[r2SCAN meta-GGA] monoclinic HfO2 (space group No. 14), N dopant on an O site, charge +2, at a 3-fold site of O, C1 symmetry, local vibrational mode: the only one, mainly a stretch of O-N (remark: its lab check passed, but had no case like this): harmonic wavenumber = 966 cm-1, harmonic wavenumber (¹⁵N in place of ¹⁴N at the defect's N) = 949 cm-1, harmonic wavenumber (¹⁸O in place of ¹⁶O at an O 1.41 Å from the defect's N) = 943 cm-1
[r2SCAN meta-GGA] alpha-Al2O3, pair made of a C dopant on an Al site and a C dopant on an O site, charge -1, C1 symmetry, local vibrational mode: the 3rd highest of 3 (remark: its lab check passed, but had no case like this; may lie within the host's longitudinal optical band): harmonic wavenumber = 911 cm-1, harmonic wavenumber (¹³C in place of ¹²C at both of the defect's C) = 902 cm-1
[r2SCAN+rVV10] amorphous SiO2 surface carrying 4.1 × 10¹⁴ OH/cm², gain peak (mostly the O-H stretch of hydrogen-bonded OH bonded to Si; the higher in wavenumber of 2 such) in the infrared difference spectrum (after less before, reacting groups only, field normal to the surface, 20 cm-1 line width) of the step O-H* + Si(nPr)(OMe)3 → O-Si(nPr)(OMe)2* + MeOH, cell area 1.5 nm² (remark: such values missed their lab check in r2SCAN+rVV10; one small patch, and a learned potential made the glass; the product may have lower forms): harmonic wavenumber = 3441 cm-1
[r2SCAN+rVV10] hydroxylated MgO(111), with 13.1 bridging OH per nm², band of the rock of CH3 bonded to Si (the 2nd highest in wavenumber of 3 such; 2 modes per cell) at the reacting site after the step O-H* + SiMe3(NMe2) → O-SiMe3* + HNMe2, 0.9 nm² cell (remark: such values missed their lab check in r2SCAN+rVV10; the product may have lower forms): harmonic wavenumber (intensity-weighted mean) = 763 cm-1, harmonic wavenumber with D in place of H = 616 cm-1
[r2SCAN meta-GGA] 4H-SiC, pair made of a C-on-Si antisite defect and a Si-on-C antisite defect, 4H polytype, charge 0, Cs symmetry, local vibrational mode: the 2nd highest of 4, mostly of atoms other than the defect's C and Si, in a phonon gap (remark: its lab check passed, but had no case like this): harmonic wavenumber = 714 cm-1, harmonic wavenumber (¹³C in place of ¹²C at the defect's C) = 713 cm-1
[r2SCAN+rVV10] otherwise H-covered Si(110), band of the umbrella of SiH3 bonded to Si (one mode per cell) at the reacting site after the step SiH4(g) → SiH3* + H* (at two bonded surface atoms (bare Si and bare Si)), 1.3 nm² cell (remark: the product may have lower forms): harmonic wavenumber = 865 cm-1, harmonic wavenumber with D in place of H = 641 cm-1
[ωB97X-D3(BJ)] gaseous RhOF2⁺, singlet, cation of: difluorooxorhodium (remark: a ground state's spin is unsure): harmonic wavenumber (mode 1 of 6 in ascending order) = 129 cm-1, harmonic wavenumber (mode 2 of 6 in ascending order) = 198 cm-1, harmonic wavenumber (mode 3 of 6 in ascending order) = 215 cm-1, harmonic wavenumber (mode 4 of 6 in ascending order) = 713 cm-1, harmonic wavenumber (mode 5 of 6 in ascending order) = 763 cm-1, harmonic wavenumber (mode 6 of 6 in ascending order) = 1197 cm-1
[PBEsol at r2SCAN's lattice] wurtzite GaN (space group P63mc), interstitial H next to interstitial H, charge 0, C3v symmetry, local vibrational mode: the highest of 3, mainly a stretch of H-H: harmonic wavenumber = 4127 cm-1
[DFT (PBEsol)] β-phase Si3N4 (0001) surface with areal densities of 6.0 NH2/nm² and 6.0 NH/nm², band of the Si-N stretch of NH bonded to Hf and Si (2 modes per cell) at the reacting site after the step N-H* + Hf(NEtMe)4 → N-Hf(NEtMe)3* + HNEtMe, cell area 1.5 nm² (remark: such values missed their lab check in r2SCAN+rVV10; the product may have lower forms): harmonic wavenumber (intensity-weighted mean) = 865 cm-1
[rev-vdW-DF2] bare Ru(0001) surface, band of the twist of CH2 bonded to C and three Ru (mixed with the wag of CH2 bonded to C and three Ru; one mode per cell) at the reacting site before the step Et* + H* → C2H6 (earlier: C2H6 dissociates at a bond to H), cell area 1.0 nm² (remark: such values missed their lab check in r2SCAN+rVV10): harmonic wavenumber = 1330 cm-1
[PBEsol at r2SCAN's lattice] hexagonal La2O3 (space group No. 164), pair made of interstitial H and interstitial H, charge +2, at a 4-fold site of O, C1 but nearly Cs symmetry, local vibrational mode: the 2nd highest of 6, shared by the defect's H and H: harmonic wavenumber = 2843 cm-1
[ωB97X-D3(BJ)] gaseous FeI2⁻, quartet, anion of: iron diiodide: harmonic wavenumber (mode 1 of 4 in ascending order) = 65 cm-1, harmonic wavenumber (mode 2 of 4 in ascending order) = 66 cm-1, harmonic wavenumber (mode 3 of 4 in ascending order) = 133 cm-1, harmonic wavenumber (mode 4 of 4 in ascending order) = 297 cm-1
[ωB97X-D3(BJ)] gaseous BrCN⁻, doublet, anion of: cyanogen bromide: harmonic wavenumber (mode 1 of 4 in ascending order) = 67 cm-1, harmonic wavenumber (mode 2 of 4 in ascending order) = 72 cm-1, harmonic wavenumber (mode 3 of 4 in ascending order) = 233 cm-1, harmonic wavenumber (mode 4 of 4 in ascending order) = 2219 cm-1
[ωB97X-D3(BJ)] gaseous RuF2⁺, quartet, cation of: ruthenium difluoride: harmonic wavenumber (mode 1 of 4 in ascending order) = 144 cm-1, harmonic wavenumber (mode 2 of 4 in ascending order) = 148 cm-1, harmonic wavenumber (mode 3 of 4 in ascending order) = 762 cm-1, harmonic wavenumber (mode 4 of 4 in ascending order) = 794 cm-1
[ωB97X-D3(BJ)] gaseous IF3⁻, doublet, anion of: iodine trifluoride: harmonic wavenumber (mode 1 of 6 in ascending order) = 46 cm-1, harmonic wavenumber (mode 2 of 6 in ascending order) = 162 cm-1, harmonic wavenumber (mode 3 of 6 in ascending order) = 207 cm-1, harmonic wavenumber (mode 4 of 6 in ascending order) = 326 cm-1, harmonic wavenumber (mode 5 of 6 in ascending order) = 459 cm-1, harmonic wavenumber (mode 6 of 6 in ascending order) = 483 cm-1
[DFT (PBEsol)] H/Si0.5Ge0.5(100)-(2×1) with two H per dimer (one on each atom), band of the symmetric Hf-N stretch of N bonded to two C and Hf (mixed with the rock of CH3 bonded to N; one mode per cell) at the reacting site after the step Si-H* + Hf(NMe2)4 → Si-Hf(NMe2)3* + HNMe2, cell area 1.2 nm² (remark: one random arrangement of the alloy; the product may have lower forms): harmonic wavenumber = 521 cm-1